Simulation summary

Ru2Mg2P (P4/mbm) by GGA-PBEsol -> volume 16 A^3/atom
Ti2VSi2 (P4/mbm) by DFT-LDA (remark: doubtful: it includes the strain energy of another functional's geometry) -> heat of formation -0.8 eV/atom
Sn3InIr2Ca2(010) surface (Cm), 10.8-Å-thick slab by HSE (remark: doubtful: it includes the strain energy of another functional's geometry) -> specific surface energy 1.2 J/m^2
ordered Ga0.5Al0.5N(100) surface (Pca21), 13.6-Å-thick slab by TPSS -> E_vac − E_VBM 5.6 eV
Y6ScAlN8 (P2/m), neutral N vacancy (site 4 of 4), 32-atom cell, from the pure elements by r2SCAN+D3(BJ) -> defect formation enthalpy ΔHf 4.2 eV
Ga2Ir2LaSr (P-3m1), Pt substituting for Ir, 1 out of 8 by vdW-DF -> N(E) within ~0.4 eV of EF 0.584 states/eV per atom
ZnNi2Sc (P4/mmm) by GGA-PBEsol -> volume 13 A^3/atom
Rh5VSc2B2 (P4/mbm), Mo substituting for vanadium, 1 out of 4 by r²SCAN -> substitution energy 1.3 eV
Mg2Si2PAs3 (C2), S substituting for P, 1 out of 4 by r²SCAN -> a 12.20 angstrom, lattice parameter b 5.824 angstrom, cell length c 5.871 angstrom, mean distance between the dopant and its 4 nearest neighbours 2.469 angstrom, atomic volume change ΔΩ/Ω0 0.197 %
Fe3Ce4B6 (R-3m), neutral Fe vacancy defect (6-fold site), 52-atom supercell, referenced to the pure elements by r²SCAN (remark: doubtful: it includes the strain energy of another functional's geometry) -> defect formation enthalpy ΔHf 2.2 eV
Ba5SnS6 (C2/m) by PBE0 -> calculated band gap Eg 3.3 eV
AgMo5(100) surface (P2/m), 5.3-Å-thick slab by HISS -> N(E) within ~0.2 eV of EF 0.553 states/eV per atom
K2SCl6 (Fm-3m) by PET-MAD-S 1.6+D3(BJ) (machine-learned potential) -> heat of formation -1.3 eV/atom
PdLaSi (I41md) by DFT-LDA (remark: doubtful: it includes the strain energy of another functional's geometry) -> heat of formation -0.9 eV/atom
TaSi2C3(100) surface (I-4m2), 6.3-Å-thick slab by r²SCAN -> electron affinity 4.0 eV
TiPd2 (I4/mmm), (001) surface, 17.2 Å film by HSE -> calculated band gap Eg 0.0 eV
Sr2AuGa4Ge3 (P-4m2), Cd substituting for Au, 1 in 4 by HSE -> substitution energy 0.8 eV
Ca2TeF2 (I4/mmm), La substituting for Ca, 1 out of 10 by WC -> total spin magnetic moment of the cell 1 μB, max. atomic spin moment ms 0.225 μB
Al5CoNb (P4/mmm), Fe substituting for Co, 1 out of 4 by r²SCAN -> a 4.038 angstrom, cell length c 6.531 angstrom, mean distance between the dopant and its 8 nearest neighbours 2.390 angstrom, atomic volume change ΔΩ/Ω0 0.131 %
Nb6TaTi (Amm2), Zr substituting for Nb (site 2 of 4), 1 out of 24 by TASK -> N(E) within ~0.4 eV of EF 1.296 states/eV per atom
cubic CaSiO3 perovskite (Pm-3m), Y substituting for Ca, Y doping level: 25% by LDA (VWN) (remark: doubtful) -> total spin magnetic moment of the cell 0.001 μB, max. atomic spin moment ms 0.000 μB
VSeSH (Pm) by HSE12 (remark: doubtful: it includes the strain energy of another functional's geometry) -> enthalpy of mixing ΔH_mix from the R3m end members VSe2H and VS2H -2.469 meV per atom
Co2B (I4/mcm), N substituting for B, 1 out of 8 by r2SCAN+rVV10 -> substitution energy 2.7 eV
ScHCl (R-3m), Lu substituting for Sc, 1 out of 8 by r²SCAN (remark: doubtful: it includes the strain energy of another functional's geometry) -> substitution energy 0.0 eV
stillwellite-type SrBPO5 by revTPSS (remark: doubtful: it includes the strain energy of another functional's geometry) -> heat of formation -2.7 eV/atom
AuNiTaTi(110) surface (P4mm), 4.5-Å-thick slab by GGA-PBEsol -> vacuum work function 4.4 eV
Sc2Te3(010) surface (P21/m), 10.1-Å-thick slab by revTPSS (remark: doubtful: it includes the strain energy of another functional's geometry) -> specific surface energy 0.6 J/m^2
PtRb2Br2I4 (I4/mmm), Cl substituting for Br, 1 out of 8 by r2SCAN+D3(BJ) -> substitution energy -0.2 eV
Sr4Mg2In6Al7Cd (P-42m), far pair by r²SCAN -> shortest Cd···Cd pair distance d_min 6.510 angstrom
Sc8Ru6CoRh (Cmmm) by PET-OMat-S (machine-learned potential) -> B0 134 GPa
Ag2AuGeSe4 (I-4), Sb substituting for Ag (site 2 of 2), 1 out of 8 by r²SCAN -> substitution energy -0.3 eV
Ca5SrS6 (C2/m) by r2SCAN+D3(BJ)-ATM -> calculated band gap Eg 2.8 eV